Ni(Me-amd) adsorbed on Al/Ni-terminated NiAl(110) precovered with 4.9 CN per nm², 1.64 nm² cell, Me-amd: N,N'-dimethylacetamidinate by rev-vdW-DF2 → nearest-neighbour Ni_ads–Al_surf distance 2.31 Å, shortest adsorbate-surface Ni-Ni bond length 2.68 Å, nearest-neighbour N_ads–Ni_surf distance 2.04 Å, nearest-neighbour N_ads–Al_surf distance 2.07 Å, longest Ni–N bond in the adsorbed species 2.20 Å, longest C–N bond in the adsorbed species 1.47 Å